Compound  Symmetry  System  Theory  Remark  Result
Ti4AuC2As  P-6m2, No. 187  -  rMS-RPBEl  -  density of states within about 0.2 eV of the Fermi energy 0.686 states/eV per atom
SrMg2PtSi  I4mm, No. 107  (100) surface plane, 4.4 Å film  HSE06  doubtful  density of states within about 0.2 eV of the Fermi energy 0.312 states/eV per atom
MnP-type PtGe  Pnma  -  PBEsol  -  density of states within about 0.2 eV of the Fermi energy 0.245 states/eV per atom
niobium dioxide (NbO2)  P-1, No. 2  (010) surface plane, 8.6 Å film  optB88-vdW  -  density of states within about 0.2 eV of the Fermi energy 0.213 states/eV per atom
SrIrNiSb2  P4/nmm, No. 129  (100) surface plane, 13.6 Å film  HSE06  -  density of states within about 0.2 eV of the Fermi energy 0.472 states/eV per atom
Ta7Mo  R-3m  -  SOGGA  -  density of states within about 0.2 eV of the Fermi energy 1.129 states/eV per atom
La2Ta2O5Se2  I4/mmm, No. 139  (101) surface plane, 4.0 Å film  r2SCAN  -  density of states within about 0.2 eV of the Fermi energy 0.692 states/eV per atom
MgIn8  I4/mmm, No. 139  (001) surface plane, 9.8 Å film  WC  doubtful  density of states within about 0.2 eV of the Fermi energy 0.390 states/eV per atom
hexagonal UPt3  -  (0001) surface plane, 5.0 Å film  PBEsol+SOC  doubtful  density of states within about 0.2 eV of the Fermi energy 1.813 states/eV per atom; maximum local spin moment 1.090 Bohr magnetons; max. abs. orbital moment on a single atom 1.353 Bohr magnetons
La6RhCo2  P-31m  (11-20) surface, 3.5 Å film  PBEsol  -  density of states within about 0.2 eV of the Fermi energy 1.058 states/eV per atom
Ag5Cu3  R3m, No. 160  (11-20) surface plane, 5.6 Å film  r2SCAN  -  density of states within about 0.2 eV of the Fermi energy 0.339 states/eV per atom
ZrBi  P4/nmm  -  PBEsol  -  density of states within about 0.2 eV of the Fermi energy 0.580 states/eV per atom; ⟨vF⟩ 5.235 10⁵ m/s